{"compound": "a-InGaZnO4 obtained at a quenching rate of 3 K ps⁻¹", "system": "Ga atom (bonded to 4 O; 3.85 Å from the defect) at an O vacancy holding one H (charge -1; as H on metal; the missing O was bonded to 2 In and 1 Ga; nearest metals Ga at 1.5 Å, In at 1.8 Å, In at 2.3 Å, Zn at 3.1 Å and Zn at 3.2 Å)", "method": "r²SCAN", "remark": "such values missed their lab check; a learned potential made the glass; it may ionize in a larger cell; metals trap two of the electrons, and in HSE06 such forms are almost never as stable as charge +1", "C_Q (e²qQ/h) of ⁷¹Ga [MHz]": 23.2, "electric-field-gradient (EFG) asymmetry η": 0.67}